Calculated properties

r2SCAN run on Sr2Cu(BO3)2 (P21/c) finished: density = 4.36 g/cm³, energy above competing phases = -4 meV/atom, cohesive energy = 5.98 eV/atom
r2SCAN run on La3MgO (Pm-3m), (100) surface (remark: on the La2O side of (100), next to La) finished: barrier to splitting adsorbed H2 in r2SCAN = 0.10 eV, energy of H2's fragments side by side in r2SCAN = -1.30 eV, transition-state energy for splitting H2 in r2SCAN = -0.12 eV
a hydrogen-like model (on r²SCAN+rVV10's band mass) run on MgHg3S4 (P-43m), H interstitial defect (remark: a hydrogen-like estimate) finished: defect's deepest level, from the nearer band edge = 0.01 eV, defect's donor level, below the conduction-band bottom = 0.01 eV
r2SCAN run on Y2Ru (Pnnm) finished: volume = 27.6 Å³ per atom
r²SCAN+D4 run on Hf2N3H2 (P63/mmc) finished: volume = 10.3 Å³ per atom
r2SCAN run on TiTaN3 (R-3) finished: bulk modulus = 267 GPa
r2SCAN run on LaPd4B (P6/mmm) finished: shear modulus = 55 GPa, Young's modulus = 145 GPa
r²SCAN+rVV10 run on Y2ZnSe4 (Pnma) finished: density = 4.91 g/cm³, energy above competing phases = 23 meV/atom, cohesive energy = 4.80 eV/atom
the study of a defect (r²SCAN, against HSE06's band edges) run on CuAlSi2P4 (I-4), H interstitial defect finished: defect's formation energy in mid-gap, under the growth that favours it = 1.67 eV
r²SCAN+rVV10 run on Cs4In3AlSi2P8 (P222) finished: magnetic moment = 0.00 μB per atom
r2SCAN run on Ta6PdSn (Pmma) finished: volume = 18.1 Å³ per atom
r2SCAN run on Be9C3N2 (I-4m2) finished: magnetic moment = 0.00 μB per atom
r2SCAN run on Sc5Ir4Ga (2 1 1) surface (P4/m) finished: work function = 4.03 eV
r²SCAN+rVV10 run on Ba2YPaO6 (Fm-3m) finished: volume = 16.9 Å³ per atom
PBEsol run on BaCu2Ga (R-3m) finished: density = 6.37 g/cm³, states at Fermi level = 0.48 per eV per atom
r2SCAN run on Mn7Ni8Al5 (R3m) finished: magnetic moment = 0.77 μB per atom
r2SCAN run on Li3Zn2Be2Al3S10 (P21), (100) surface finished: surface energy = 0.51 J/m²
r2SCAN run on K2NbO3Cl (1 1 0) surface (I4mm) finished: surface energy = 0.56 J/m²
r2SCAN run on MgAu2 (I4/mmm) finished: bulk modulus = 108 GPa
HSE06 run on GeSi7C8 (P63mc) finished: calculated band gap with spin-orbit coupling = 3.05 eV
r2SCAN run on YNbN2 (P63/mmc) finished: magnetic moment = 0.00 μB per atom
r²SCAN+U+rVV10 run on PdV2F12 (P21) finished: volume = 12.4 Å³ per atom
r2SCAN run on LiNi5Sn3 (P3m1) finished: magnetic moment = 0.00 μB per atom
r2SCAN run on Sr2LaN2Cl (P-3m1) finished: density = 4.89 g/cm³, energy above competing phases = 10 meV/atom, cohesive energy = 4.69 eV/atom